Calculated properties

Calculations on a 5-atom Rh cluster on TiN(111), with a full layer of O in the places of the next N, and H on one O in three (lowest-energy non-flat-lying structure) with r2SCAN+rVV10 (remark: an idealized termination) yield a shortest Rh-Rh distance in the cluster of 2.35 Å, a shortest bond length to surface O of 2.04 Å, a net atomic charge summed over the cluster, Bader method of 0.42 e, a sum of the Hirshfeld spin moments of the cluster atoms of 1.0 μ_B and an E_adh, frozen free-cluster reference (positive = bound) of 3.51 eV.